DFT results

Crystal; Space group; Case; Method; r2SCAN BTE lattice thermal conductivity at 300 K, averaged over x, y and z [W/m·K]; Lattice contribution to the thermal conductivity along the least conducting axis at 300 K, calculated by solving the BTE with the r²SCAN functional [W/m·K]; κL anisotropy (max/min) at 300 K from the r²SCAN phonon BTE; Mode-averaged phonon linewidth normalized by frequency at 300 K with the r2SCAN meta-GGA [%]; Coherence fraction κC/(κP + κC) at 300 K from r2SCAN BTE calculations [%]
SrCaOs6Pt2Sb24; R-3; temperature: 300; Boltzmann equation in r2SCAN; 0.78; 0.74; 1.16; 4.4; 35.31